When the (010) surface of Ni₂GeSi [Pmc2₁] (slab thickness = 11.3 Å) is calculated with PBEsol, the E_vac − EF is 4.4 eV. We ran PBEsol on the (11-20) surface of Sr₂PtAgAs₂ [P-6m2] (slab thickness = 4.3 Å) and found that its E_vac − EF is 3.5 eV. We ran LDA on a two-dimensional structure of 1T-TiSe₂ (2 ML) and found that its E_vac − EF is 5.6 eV. We ran PBEsol on the (100) surface of orthorhombic WP (slab thickness = 11.4 Å) and found that its E_vac − EF is 5.0 eV. We ran PBE on a thin (110)-oriented layer of CuGaAl (thickness ≈ 8 Å, In substituted for the outermost Al) and found that its E_vac − EF is 4.4 eV. When the (111) surface of α-Ta (slab thickness = 4.7 Å) is calculated with PBEsol, the E_vac − EF is 3.8 eV. Experimentally, it has a work function of 4 eV (bcc, single crystal, (111) face, thermionic emission). We ran PBEsol on the (001) surface of rock-salt YAs [Fm-3m] (23.0 Å film) (remark: doubtful) and found that its E_vac − EF is 4.2 eV. We ran PBE on the (001) surface of FeSi-type OsSi [P2₁3] (slab thickness = 4.8 Å) and found that its E_vac − EF is 5.0 eV. We ran PBE on the (11-20) surface of VNbN₂ [P3m1] (slab thickness = 6.2 Å) and found that its E_vac − EF is 4.2 eV. We ran PBEsol on the (100) surface of TiVGe₂Si₂ [C2] (slab thickness = 4.2 Å) and found that its E_vac − EF is 4.4 eV. When the (001) surface of PtCu₂Al₂ [C2/m] (slab thickness = 8.9 Å) is calculated with PBEsol, the E_vac − EF is 3.9 eV. We ran r²SCAN on the (010) surface of Ta2VC3 [Immm] (4.4 Å film) and found that its E_vac − EF is 3.4 eV.